{"compound": "Ta2VC2", "system": "thin film exposing the (11-20) face, approximately 9 Å thick, indexed in the ordered unit cell, with Nb on the outermost Ta sites", "method": "HSE06 hybrid DFT", "N(E) within ~0.2 eV of EF [states/eV per atom]": 0.299, "degree of spin polarisation around EF [%]": 2.16, "maximum local spin moment [μ_B]": 0.714}
{"compound": "Pt5GaAs", "space_group": "P4/mmm", "system": "Ge substituting for As, 1 in 4", "method": "r2SCAN meta-GGA", "cell length a [Å]": 3.950, "c lattice constant [Å]": 7.045, "average distance from the dopant site to its 8 nearest neighbors [Å]": 2.523, "atomic volume change ΔΩ/Ω0 [%]": -0.256}
{"compound": "(110)-oriented monoclinic FeCo2Pt5Ni2 surface", "space_group": "P2/m, no. 10", "system": "9.2 Å thick layer", "method": "HSE06 hybrid DFT", "calculated energy band gap [eV]": 0.00}
{"compound": "orthorhombic ScTi2N2", "space_group": "Immm, no. 71", "method": "MACE-MPA-0 (machine-learned potential)", "average volume per atom [Å³/atom]": 12.4}
{"compound": "Y2IrAuC", "space_group": "P4/mmm", "method": "rev-vdW-DF2", "N(E) within ~0.4 eV of EF [states/eV per atom]": 0.384}
{"compound": "monoclinic tungsten sulfide selenide (WSeS)", "space_group": "Cm, no. 8", "method": "B3PW91", "remark": "doubtful: it includes the strain energy of another functional's geometry", "WS2–WSe2 mixing energy (R3m endmembers as reference) [meV/atom]": -0.921}
{"compound": "(100)-oriented tetragonal NbSe4 surface", "space_group": "P4/mcc, no. 124", "system": "11.8 Å thick layer", "method": "HSE06 hybrid DFT", "WF [eV]": 5.50}
{"compound": "cubic HfMnIr2", "space_group": "Fm-3m, no. 225", "method": "r2SCAN+rVV10", "average volume per atom [Å³/atom]": 15.7}
{"compound": "monoclinic Sc7SnO12", "space_group": "C2, no. 5", "system": "dopants on mutually distant sites", "method": "MGGAC", "remark": "doubtful", "calculated widest band gap in the vicinity of the Fermi level [eV]": 2.723}
{"compound": "AlSeI", "space_group": "C2/m", "system": "P substituting for Se, 1 in 12", "method": "r2SCAN+D3(BJ)", "cell length a [Å]": 15.13, "unit-cell parameter b [Å]": 3.853, "c lattice constant [Å]": 7.187, "average distance from the dopant site to its 3 nearest neighbors [Å]": 2.316, "atomic volume change ΔΩ/Ω0 [%]": -0.867}
{"compound": "Sc7As2Te2", "space_group": "Imm2", "method": "HSE06 hybrid DFT", "remark": "doubtful: the average over energy may be far from the value at the Fermi level itself, and can even change the other way", "N(E) within ~0.4 eV of EF [states/eV per atom]": 0.537}
{"compound": "(100)-oriented orthorhombic In3PAs2 surface", "space_group": "Imm2, no. 44", "system": "4.3 Å thick layer", "method": "PET-MAD-S 1.6 (machine-learned potential)", "specific surface energy [J m-2]": 0.52}
{"compound": "monoclinic nickel monosilicide (NiSi)", "space_group": "C2/m, no. 12", "method": "HSE06 hybrid DFT", "N(E) within ~0.2 eV of EF [states/eV per atom]": 0.227, "average Fermi velocity [10⁵ m/s]": 8.911}
{"compound": "(100)-oriented monoclinic Sr3Au2In7 surface", "space_group": "C2/m, no. 12", "system": "10.0 Å thick layer", "method": "r2SCAN+rVV10", "specific surface energy [J m-2]": 0.76}
{"compound": "Pb6STe2Se3", "space_group": "C2/m", "method": "r2SCAN meta-GGA", "remark": "doubtful", "hole effective mass (harmonic mean over directions) [mₑ]": 0.138}
{"compound": "(10-10)-oriented hexagonal Mg3Ir2RhGa3 surface", "space_group": "P-62m, no. 189", "system": "18.8 Å thick layer", "method": "r2SCAN meta-GGA", "average nearest-neighbor distance [Å]": 2.596, "slab thickness between the outermost nuclei [Å]": 17.45, "shortest interatomic distance [Å]": 2.472}